| Formula | Case | Theory | Remark | Result |
|---|---|---|---|---|
| amorphous Al2SiO5 | one He atom, at one cell's bottleneck, in a ring of 3 Al, 2 Si and 5 O atoms, centred 1.78 Å from the nearest atom of the undisturbed glass, closest contact He to O 2.06 Å | r2SCAN+rVV10 | not checked against measurements; a learned potential made the glass | activation energy of permeability (peak of the lowest-barrier path across the glass, gas-phase reference) 1.07 eV; ΔE_ZPE for the barrier to permeation 0.08 eV |
| organosilicate glass (SiCOH) with CH2 as a quarter of its bridges (modelled as Si32C16O48H32) | one H2O molecule, at one cell's bottleneck, centred 1.75 Å from the nearest atom of the undisturbed glass, closest contact H to O 1.89 Å | PBE0-D3(BJ) on r2SCAN+rVV10 geometries | not checked against measurements; the glass is a bond-switching model | activation energy of permeability (peak of the lowest-barrier path across the glass, gas-phase reference) -0.16 eV; Ea for diffusion (highest transition state on the easiest route through the glass vs. the most stable site) 0.39 eV |